DFT results

| compound | case | theory | remark | result |
|---|---|---|---|---|
| (Ca, Zr) co-doped layered hexagonal Al₀.₇₅Sc₀.₂₅N with 4.17% Ca and 4.17% Zr on the cation sites, layers held flat | cell and ions relaxed to zero stress, single Al₃₂Sc₁₂Zr₂Ca₂N₄₈ SQS cell | r2SCAN+rVV10 | not checked against measurements | unit-cell parameter a 3.444 angstrom; cell length c 4.312 angstrom |
| non-crystalline HfO₂ with 6.7 surface OH groups per square nanometer | reaction SiMe(NMe2)3 → SiMe(NMe2)2* + NMe2* (SiMe(NMe2)3 = tris(dimethylamino)(methyl)silane), 1.19 nm² periodic slab model | rev-vdW-DF2//r2SCAN+rVV10 | r2SCAN+rVV10 missed its lab check on barriers; one patch of a glass that a learned potential made | Ea from the adsorbed state 1.57 eV; transition-state energy relative to the separated reactants 0.53 eV |
| 3C-silicon carbide | hafnium dopant on a carbon site, charge-neutral defect, Hf relaxed from the lattice site to an interstitial-like position next to a vacancy | r2SCAN + T-matrix | not checked against measurements | phonon-scattering resonance frequency f_res 3.0 THz |
| clean ruthenium (0001) surface | reaction Ru(C6H6)(chd) → C12H13Ru* + H* (by C-H scission; Ru(C6H6)(chd) = (benzene)(1,3-cyclohexadiene)ruthenium), A = 1.01 nm², P = 10 Pa | transition-state theory on optB88-vdW//r2SCAN+rVV10 | r2SCAN+rVV10 missed its lab check on sticking probabilities; crowded by its periodic images | log10 kr (reverse reaction, kr in s⁻¹) at 250 °C 8.6; log10 of the reactive sticking coefficient at 250 °C 0.0 |
| α-cristobalite SiO2(101) with 4.9 single silanols per nm² | Cl atom (bonded to Sn; 4.5 Å above the adsorbate-free surface's top heavy atom) of intact adsorbed SnCl4, coverage 0.61 per nm² | r2SCAN ΔSCF on r2SCAN+rVV10 geometries | not checked against measurements | Cl 2p3/2 XPS chemical shift referenced to the Cl atom bonded to Sn in the free SnCl₄ molecule -1.57 eV; initial-state contribution to the Cl 2p3/2 core-level shift relative to Cl bonded to Sn in gas-phase SnCl₄ -1.00 eV; Cl 2p3/2 final-state shift (screening part only) vs. Sn-bonded Cl in SnCl₄(g) -0.57 eV |
| Y_S defect in a free-standing 2H-WS₂ monolayer | - | rev-vdW-DF2 | such values missed their lab check | trap level Et − Ev (1+/0) 0.31 eV; trap depth Ec − Et (1+/0) 1.55 eV; ε(+1/0) vs. vacuum -5.62 eV; trap level Et − Ev (0/1-) 1.46 eV; trap depth Ec − Et (0/1-) 0.40 eV; ε(0/-1) vs. vacuum -4.47 eV |
| gas-phase reaction BHI2 → BHI + I | - | CCSD(T)//PBE0-D3(BJ) | not checked against measurements | heat of reaction, ΔH, at 298 K 341.7 kJ/mol |
| gas-phase ion-pair formation e⁻ + AlCl(OMe) → AlCl⁻ + OCH3⁺ (rearranged) + e⁻ | - | CCSD(T)//ωB97X-D3(BJ) | not checked against measurements | thermochemical reaction threshold ΔE(0 K) 9.85 eV |
| H-passivated Si(001)-(2×1) with rebonded SB step edges | reaction SiHSiH3(g) + H* → SiH2(SiH3)* (insertion in a surface bond) at a surface Si atom that is rebonded to a step, 4.73 nm² simulation cell | RPBE//r2SCAN+rVV10 | not checked against measurements; a structure isn't fully relaxed | energy of reaction, from isolated reactants to product -2.33 eV |
| TiO₂ (anatase, 16 f.u.) with 2 of the Ti sites occupied by La and 1 of the O sites vacant | most stable arrangement identified, P1 cell fully relaxed at 0 GPa, ideal anatase axis convention with a ≤ b | PBEsol on r2SCAN+rVV10 geometries | not checked against measurements; the anatase cell is partly reconstructed; functionals give different space groups | a-axis Born effective charge averaged over the Ti atoms 6.21 e; avg. Ti Born effective charge (BEC, bb component) 5.75 e; average dynamical effective charge of titanium in the c direction 5.31 e; a-axis Born effective charge averaged over the La atoms 4.72 e; avg. La Born effective charge (BEC, bb component) 4.36 e; average dynamical effective charge of lanthanum in the c direction 4.66 e |
| zb-Al₀.₆₇Sc₀.₃₃N:La with La on 4.17% of cation sites | cell and ions relaxed to zero stress, single Al₃₀Sc₁₆La₂N₄₈ SQS cell | PBEsol | not checked against measurements | relative energy with respect to the wurtzite phase 117.0 meV per formula unit |
| t-HfO₂:Y (P42/nmc) with 12.5% Y on the cation sublattice and 3.12% charge-compensating V_O on the O sublattice | epitaxially strained to the (111) plane of the polar phase at +2% biaxial strain, in its own lowest-energy orientation, single Hf₂₈Y₄O₆₂ SQS | PBEsol | not checked against measurements; the tetragonal cell is distorted, and is tetragonal only on average | calculated E_gap (counting any defect levels) 4.17 eV |